Calculations on Y2Co4In3 [P-3m1] with PBEsol yield a net moment of 0.34 μB/atom.

With PBEsol, we obtain for Sn3S2Se [C2/c, No. 15] a mean distance from the Sn site to its 6 nearest neighbours of 2.907 Å.

With LDA, we obtain for SrIrNiBiSb [P4/nmm, No. 129] (remark: doubtful: it includes the strain energy of another functional's geometry) an energy of formation of -0.41 eV/atom.

Calculations on Hf2Ag2ZnF14 [C2/m, No. 12] with HSE06 yield a calculated band gap of 0.90 eV.

With r2SCAN, we obtain for MgZn6Se5Te2 [R3m] an energy of formation of -0.80 eV/atom.

Calculations on Cu2In3Bi [Fmm2, No. 42] with WC (remark: doubtful: it includes the strain energy of another functional's geometry) yield an energy of formation of 0.02 eV/atom.

With r2SCAN, we obtain for 8H-ZnS (biaxially strained by -2.4% in the (11-20) plane) a calculated smallest direct gap of 2.789 eV. Experimentally, unstrained ZnS (8H, P63mc) has a band gap of 3.83 eV.

Calculations on Sc4Sb2PSe [P4/mmm, No. 123] with optB88-vdW yield a density of states within about 0.2 eV of the Fermi level of 0.299 states/eV per atom.